Simulation summary

Sc2Pd3In (P-3m1)
functional: r²SCAN
mean interband ε2 from 800 to 2500 nm: 35

Ca3Cu2Si4 (C2/m)
functional: r²SCAN
mean interband ε2 from 800 to 2500 nm: 15